{"formula": "MgZn5S5Se", "sg": "Pm", "case": "Ga substituting for Zn (site 3 of 5), 1 in 20", "xc": "HSE06", "remark": "doubtful: a missing or small moment may come from starting with too little spin, or none", "computed widest band gap in the vicinity of the Fermi level [eV]": 2.698, "computed energy separation between the highest filled and lowest empty states [eV]": 0.000}
{"formula": "CaPdCuZn", "sg": "R3m", "xc": "PBEsol", "V/N [A^3/atom]": 19.0}
{"formula": "CrIr2", "sg": "P-62m", "case": "(10-10) facet, 6.2 Å film", "xc": "BLYP", "magnetization M [Bohr magnetons per atom]": 0.46}
{"formula": "Al3Ga3PAs5", "sg": "R3", "xc": "HSE06", "ρ [g/cc]": 4.292, "nearest-neighbor distance averaged over all atoms [Å]": 2.420, "unit-cell parameter a [Å]": 6.889, "c-axis length [Å]": 19.64, "average distance between Al and its 4 nearest neighbours [Å]": 2.442}
{"formula": "Y3Te2S2", "sg": "C2/m", "xc": "HSE06", "computed band-gap energy [eV]": 0.00}
{"formula": "Hf4NbN4", "sg": "I4/m", "case": "neutral niobium vacancy (VNb), 36-atom cell", "xc": "PBEsol", "density of states within about 0.4 eV of the Fermi energy [states/eV per atom]": 0.306}
{"formula": "Nb2WCrC2", "sg": "P4mm", "case": "(110) facet, 11.1 Å film", "xc": "HISS", "workfunction [eV]": 4.54}
{"formula": "Sc6ReO12", "sg": "R-3", "xc": "HSE06", "V/N [A^3/atom]": 11.3}
{"formula": "WMo2Ge4Si2", "sg": "Fmm2", "case": "(110) facet, 8.0 Å film", "xc": "r2SCAN", "workfunction [eV]": 4.75}
{"formula": "Ta2CuCo3Al3", "sg": "Amm2", "xc": "MACE-MPA-0 (machine-learned potential)", "bulk modulus B [GPa]": 174}
{"formula": "Zr6Co4AgAu", "sg": "I4/mmm", "xc": "PBEsol", "V/N [A^3/atom]": 16.7}
{"formula": "InGa3Al4Sb8", "sg": "C2", "xc": "PBEsol", "CBM effective mass [m0]": 0.06}